Simulation summary

At the transition-state theory on rev-vdW-DF2//r2SCAN+rVV10 level, the etch step (*N)2(*NH)Zr(NH2) + HCl(g) → (*N)2(*NH)ZrCl + NH3(g) (HCl replacing NH2; Zr in place of the reacting Si atom; the site also has a dative bond to *NH) on β-Si3N4(0001) slab capped with 6.0 NH2/nm² and 6.0 NH/nm² (A_cell = 1.50 nm²) (remark: r2SCAN+rVV10 missed its lab check on barriers; a barrierless path may exist; a higher saddle may lie on the way; the products lie above the transition state; the saddle covers only a later part of the step; the saddle may be that of another motion) shows a decadic logarithm of the rate coefficient in s⁻¹ for passage over the barrier from the path's initial configuration at 25 °C of 7.7, a decadic logarithm of the rate coefficient in s⁻¹ for passage over the barrier from the path's initial configuration at 250 °C of 9.9 and a decadic logarithm of the rate coefficient in s⁻¹ for passage over the barrier from the path's initial configuration at 600 °C of 11.1.

At the rev-vdW-DF2 level, CHOH adsorbed on Ru(0001) already carrying 9.8 CO adsorbates per square nanometre (slab cell with a surface area of 1.02 nm²) shows a shortest C–Ru bond length between adsorbate and surface of 2.06 angstrom, a shortest O–Ru bond length between adsorbate and surface of 2.23 angstrom, a C–H bond distance in the adsorbate of 1.10 angstrom, a C–O bond distance in the adsorbate of 1.43 angstrom and an O–H bond distance in the adsorbate of 0.99 angstrom.

At the rev-vdW-DF2 level, Al(C2H5)2F* dissociation into Al(C2H5)F* and C2H5* on the Al/Rh-terminated RhAl(110) surface (remark: this method puts whole depositions too far uphill) shows an energy change of the surface reaction, each species adsorbed on its own of -0.10 eV.

At the harmonic transition-state theory on RPBE//rev-vdW-DF2 level, the bond scission of adsorbed CH2CHOH that gives CH2COH* and H* on rhodium (111) shows a log10 of the forward rate constant in s⁻¹ at 200 °C of 10.7, a log10 of the forward rate constant in s⁻¹ at 300 °C of 11.2, a log10 of the forward rate constant in s⁻¹ at 400 °C of 11.6, a lg(k_rev/s⁻¹) at 300 °C, site-normalised, unit coverages of 7.2 and a log₁₀ of the surface reaction probability per collision from the gas phase at 300 °C of -4.5.

According to B2GP-PLYP-D3(BJ)//ωB97X-D3(BJ), F⁺ fragment ion production via e⁻ + RhF(CO)3 → Rh(CO)3 + F⁺ + 2e⁻ in the gas phase (remark: not checked against measurements) has a minimum energy thermochemically required for the reaction at 0 K of 21.56 eV.

According to PBEsol on r2SCAN geometries, an O vacancy (4.3 Å into the amorphous HfO2 from the electrode's outer plane; nearest its centre are Hf at 2.0 Å, Hf at 2.1 Å and Hf at 2.2 Å) in a stack of a-HfO2 between two TiN(001) contacts (remark: atoms' shifts narrowly missed their lab check; one small model of the interface; the stack has a lower, rebuilt form) has an average initial-state O 1s BE shift due to the defect for 2 atoms 3.6 Å from its center of -0.01 eV and a defect-induced initial-state O 1s CLS of a single atom at 3.8 Å from the centre of the defect of 0.01 eV.

According to ωB97M(2) with measured sublimation enthalpies and rev-vdW-DF2's formation energy of the solid, the reaction Ir(EtCp)(cod)(g) + 3/2 Al(CH3)2Cl(g) → IrAl(s) + 1/2 AlCl3(g) + cyclo[C(CCH2)CHCHCHCH](g) + 4 C2H4(g) + 1/4 C2H2(g) + 5/2 CH3(g) (cod: 1,5-cyclooctadiene) (remark: the same calculation in ωB97M-V missed its lab check) has a reaction enthalpy at 298 K of 8.85 eV.

According to HISS, a Ga dangling bond (backed by three N) near the interface of SiO2 on the polar faces of GaN (0.7 Å into the GaN from interface 1, the Ga face, (0001), of GaN against SiO2, total charge 0, reaction: Ga• + H2 → Ga-H + H) (remark: one path at one site in one model; the released atom ends up bonded, not free; more than one step, with one saddle converged; not checked against measurements) has an E_TS − E_FS of 0.75 eV.

At the B2GP-PLYP-D3(BJ)//ωB97X-D3(BJ) level, the gas-phase dissociation RhMe(CO)4 → Rh(CO)4 + CH3 (remark: not checked against measurements) shows a BDE at 0 K of 2.09 eV.

According to r2SCAN on r2SCAN+rVV10 geometries, a surface W atom (bonded to 6 C; 2.8 Å below the surface's top heavy atom; one of 12 alike) of bare WC(0001), ending in W has a Bader atomic charge q(W) in the electronic ground state of 1.42 e and a q_Bader(W) with the core hole (hole charge included) of 0.90 e.

According to ωB97M-V//r2SCAN+rVV10 with a CCSD(T) cluster correction, the reaction SiH2CH3* + H* → SiH2* + CH4(g) (elimination from an adsorbed fragment; the group's CH3 leaves with the other site's H) at neighbouring atoms of two dimers in one row (Si-SiH2CH3 and Si-H) on otherwise H-covered Si(001)-2×1 (2.36 nm² cell) (remark: not checked against measurements; the path's product lies well above the lowest) has an E_b,rev referenced to the adsorbed products of 0.49 eV.

According to r²SCAN, an In atom (bonded to 6 O; to 5 O without the defect; 3.67 Å from the defect) at interstitial H (charge -1; as H on metal; nearest metals In at 1.8 Å, In at 2.1 Å, In at 3.1 Å, In at 3.5 Å and In at 3.7 Å) in amorphous In-Ga-O with In:Ga = 3:1 (remark: such values missed their lab check, which had only other elements; a learned potential made the glass; usually not the lowest form at this charge) has a ¹¹⁵In quadrupolar coupling constant C_Q of 125 MHz and an EFG asymmetry parameter η of 0.49.

According to RPBE on rescaled r2SCAN geometries, the F_Cu-O_i pair in Cu [Fm-3m] (periodic simulation cell of 108 sites) (remark: not checked against measurements; the interaction reaches far, so further shells and periodic images may matter) has a binding energy E_b in the most energetically favorable arrangement identified (positive values indicate attraction) of 0.631 eV.

According to r2SCAN+rVV10, a freestanding HfO2 membrane with (111) faces and 5 cation layers, derived from the monoclinic P21/c polymorph (surface loading of 5 H2O for every 49 Å² of each face) (remark: not checked against measurements) has a relative energy (references: bulk monoclinic P21/c and free H2O, 0 K) of -132.3 meV per cation.

According to r²SCAN, a Ga atom (neighbours O at 1.84, 1.84 and 1.85 Å; H at 1.57 Å; nearest metal Ga at 3.08 Å; 1.57 Å from the defect) at interstitial H (charge -1; as H on metal; nearest metals Ga at 1.6 Å, Ga at 2.1 Å, Ga at 3.0 Å, Ga at 3.1 Å and Zn at 3.3 Å) in amorphous Ga-Zn oxide (Ga:Zn = 5:1) (remark: not checked against measurements; a learned potential made the glass; usually not the lowest form at this charge; includes a lasting rearrangement of the glass; without the cell's charged background, about 0.2 eV higher per unit of positive charge; with the core hole its sign may differ) has an initial-state ΔBE(Ga 1s) vs. the Ga mean in the defect-free film of 0.29 eV and an initial-state gallium 1s core-electron binding energy minus that of the same atom without the defect of 0.03 eV.

At the optB88-vdW//rev-vdW-DF2 level, the reaction Al(CH3)2Br* → Al(CH3)Br* + CH3* on Mo(111) (remark: the same calculation in rev-vdW-DF2 missed its lab check) shows a forward barrier E_a,fwd, referenced to the adsorbed reactant of 0.53 eV and an apparent activation barrier, referenced to the gas-phase reactant of -2.70 eV.

At the PBE0-D3(BJ)/SMD//B3LYP-D4 with no outer waters level, the aqueous equilibrium [Ga(C6H4O2)(H2O)4]⁺ + C6H4O2²⁻ ⇌ [Ga(C6H4O2)2(H2O)]⁻ + 3 H2O (ligand, in any protonation state: catecholate) (remark: the same calculation in ωB97M-V/SMD missed its lab check; the method's mean absolute error on like measurements is 8.8 log units) shows a log₁₀ K_bind (25 °C) of 35.1.

According to RPA+rSE@PBEsol//r2SCAN+rVV10, AlMe2Cl adsorbed on dried amorphous SiO2, with strained, exposed Si and 1.4 free OH per nm² (molecularly adsorbed at 0.69 per nm²) (remark: not checked against measurements; one small patch, and a learned potential made the glass; counts from the monomer, though the vapour can be largely dimers; the surface is metastable, as it has a lower form; at best metastable, as a reacted form is lower in r2SCAN+rVV10) has an adsorption energy, negative when adsorption is favourable of -1.71 eV.

At the r²SCAN level, the (02-21) twin boundary in corundum Al2O3 (remark: from thin grains and few k-points, so it can be tenths of an eV off) shows an E_HO − E_VBM(bulk) of 0.31 eV and a lowest unoccupied level measured from the bulk CBM of -1.04 eV.

According to LAK, Rb2Au3 [Immm] (relaxed using the r2SCAN functional, a the shortest axis and c the longest) has a resistivity–mean free path product for transport along a, constant-λ approximation of 24.1 ×10⁻¹⁶ Ω m², a resistivity–mean free path product for transport along b, constant-λ approximation of 23.6 ×10⁻¹⁶ Ω m², a resistivity–mean free path product for transport along c, constant-λ approximation of 74.0 ×10⁻¹⁶ Ω m² and a ρ·λ (constant-MFP model, with ρ taken as 3/Tr σ) of 30.8 ×10⁻¹⁶ Ω m².

According to r2SCAN with semicore states, a Ga atom (bonded to 5 O at 1.90 to 1.99 Å) in amorphous InGaZnO4 (cooled at 3 K/ps) (defect-free, quenched sample 8) (remark: such values missed their lab check; a learned potential made the glass) has a ⁷¹Ga quadrupole coupling C_Q (eQV_zz/h) of -13.2 MHz.

According to harmonic transition-state theory on rev-vdW-DF2, the reaction CH2CH* → CH2* + CH* on Co(0001) (remark: this method missed its lab check on barriers) has a log10 of the forward rate constant in s⁻¹ at 200 °C of 5.3, a log10 of the forward rate constant in s⁻¹ at 300 °C of 6.6, a log10 of the forward rate constant in s⁻¹ at 400 °C of 7.6 and a lg(k_rev/s⁻¹) at 300 °C, site-normalised, unit coverages of 6.4.

At the r2SCAN+rVV10 level, Si2H6 adsorbed on AlN(0001) with NH2 on 3/4 of the top Al atoms and NH3 on the remaining 1/4 (molecularly adsorbed at 1.00 per nm²) (remark: the slab has an unscreened polarization field) shows an E_vac(after adsorption) − E_vac(before adsorption) of 0.14 eV.

According to r2SCAN+rVV10, a short-circuited Mo(110)/wurtzite AlN(0001)/Mo(110) capacitor (6 cation layers thick, bcc Mo strained to match the film, abrupt interfaces, single domain) (remark: not checked against measurements; the film is so thin that its interfaces distort its middle) has an out-of-plane internal field E_int in the film (positive if parallel to the polarization) of 5.2 MV/cm.